r²SCAN gives Ca2Mg3Ag (#194) a cell volume per atom of 26.0 Å^3/atom.